Computed values

formula, symmetry, system, functional, remark, result, measured
Tl3TaSe2S2, Fmm2, (010) surface, "HSE06, as a correction to r²SCAN+rVV10", -, ionisation energy by HSE06 5.32 eV; electron affinity by HSE06 2.76 eV, -
ordered Ba2GeTe2.5Se1.5, P1, -, hybrid DFT (HSE06), -, calculated least direct gap 1.46 eV, -
(11-1) V8Ca7LiO16 surface, C2/m, -, DFT (r2SCAN), -, surface energy 1.39 J/m², -
Ru3Mo, P-6m2, -, DFT (LDA), -, bulk modulus 341 GPa, -
ScSeS, C2/m, -, r²SCAN+rVV10, -, density 4.06 g/cm³; energy above competing phases 116 meV/atom; cohesive energy 4.98 eV/atom, -
Ga3Zn2Tb2, Cmcm, -, DFT (r2SCAN), -, mean energy of a set of vacancies 1.68 eV, -
Nb3InO9, P21, -, hybrid DFT (HSE06), -, volume 12.3 Å³ per atom, -
FeB-type hafnium monosilicide, -, -, DFT (r2SCAN), -, "mean linear thermal expansion at 300 K in the full quasi-harmonic approximation by r2SCAN 7.7 10⁻⁶/K; share of the positive part of the expansion at 300 K that modes with a negative Grüneisen parameter cancel, by r2SCAN 0.00 %", -
Hf3Si, P42/n, interstitial S atom (S_i), DFT (r2SCAN), -, binding energy of one added S atom 2.22 eV; volume that one added S atom takes up 13.0 Å³; change of the cell's net moment with one S atom added 0.00 μB, -
SnHgLi2Se4, Pc, -, r²SCAN+rVV10, -, density 5.18 g/cm³; energy above competing phases -10 meV/atom; cohesive energy 3.07 eV/atom, "SnHgLi2Se4 (Pmn21): density 5.219 g/cm³ (single crystal, calculated from X-ray cell)"
(001) ordered Hf2.5Zr1.5N surface, C2/m, -, DFT (r2SCAN), "on the Hf3Zr side of (001), next to Hf", barrier to splitting adsorbed H2O in r2SCAN 0.07 eV, -
IrFe5, Cmmm, -, DFT (r2SCAN), -, largest atomic moment 2.92 μB; magnetisation 2.30 T; size of the spin polarisation at Fermi level 44 %; lead of parallel spins over the best other order 153 meV per magnetic atom, -